Calculated properties

We ran r2SCAN on HoMo3B7 (Pnma) and found that its absorption of a small sphere in water (400 to 700 nm) is 12 μm²/μm³ and its absorption of a small sphere in water (700 to 1350 nm) is 4.3 μm²/μm³.
When YAgGa (P-6m2) is calculated with r2SCAN, the absorption of a small sphere in water (400 to 700 nm) is 21 μm²/μm³ and the absorption of a small sphere in water (700 to 1350 nm) is 5.6 μm²/μm³.
We ran r2SCAN on Sc8Te (I4/mmm) and found that its absorption of a small sphere in water (400 to 700 nm) is 22 μm²/μm³ and its absorption of a small sphere in water (700 to 1350 nm) is 6.7 μm²/μm³.
When Cu5Zn2Ga2 (C2/m) is calculated with r2SCAN, the absorption of a small sphere in water (400 to 700 nm) is 19 μm²/μm³ and the absorption of a small sphere in water (700 to 1350 nm) is 2.3 μm²/μm³.
When CaIrAl2 (Cmcm) is calculated with r2SCAN, the absorption of a small sphere in water (400 to 700 nm) is 26 μm²/μm³ and the absorption of a small sphere in water (700 to 1350 nm) is 6.2 μm²/μm³.
We ran r²SCAN+rVV10 on Ca2AgSb (Fm-3m) and found that its absorption of a small sphere in water (400 to 700 nm) is 17 μm²/μm³ and its absorption of a small sphere in water (700 to 1350 nm) is 9.3 μm²/μm³.
When Sc2ON (C2/c) is calculated with r2SCAN, the absorption of a small sphere in water (400 to 700 nm) is 53 μm²/μm³ and the absorption of a small sphere in water (700 to 1350 nm) is 4.3 μm²/μm³.
We ran r2SCAN on Ca2Ir2Ga3 (C2/m) and found that its absorption of a small sphere in water (400 to 700 nm) is 20 μm²/μm³ and its absorption of a small sphere in water (700 to 1350 nm) is 6.3 μm²/μm³.
When ScRh6Ge4 (P-6m2) is calculated with r2SCAN, the absorption of a small sphere in water (400 to 700 nm) is 15 μm²/μm³ and the absorption of a small sphere in water (700 to 1350 nm) is 4.5 μm²/μm³.
We ran r2SCAN on ScMg2Rh5P2 (P4/mbm) and found that its absorption of a small sphere in water (400 to 700 nm) is 17 μm²/μm³ and its absorption of a small sphere in water (700 to 1350 nm) is 5.0 μm²/μm³.
We ran r2SCAN on Ca2HfPt7As3 (I-4m2) and found that its absorption of a small sphere in water (400 to 700 nm) is 15 μm²/μm³ and its absorption of a small sphere in water (700 to 1350 nm) is 4.8 μm²/μm³.
When Ca3Au (Pnma) is calculated with r2SCAN, the absorption of a small sphere in water (400 to 700 nm) is 59 μm²/μm³ and the absorption of a small sphere in water (700 to 1350 nm) is 6.4 μm²/μm³.
When NiCu5Al6 (Cmmm) is calculated with r2SCAN, the absorption of a small sphere in water (400 to 700 nm) is 10 μm²/μm³ and the absorption of a small sphere in water (700 to 1350 nm) is 3.4 μm²/μm³.
When Ca3Cu4Sn4 (Immm) is calculated with r2SCAN, the absorption of a small sphere in water (400 to 700 nm) is 15 μm²/μm³ and the absorption of a small sphere in water (700 to 1350 nm) is 9.2 μm²/μm³.
We ran r2SCAN on HfRh6Ge4 (P-6m2) and found that its absorption of a small sphere in water (400 to 700 nm) is 13 μm²/μm³ and its absorption of a small sphere in water (700 to 1350 nm) is 4.7 μm²/μm³.
We ran r2SCAN on Pt3Cu3In2 (Pmmm) and found that its absorption of a small sphere in water (400 to 700 nm) is 20 μm²/μm³ and its absorption of a small sphere in water (700 to 1350 nm) is 4.4 μm²/μm³.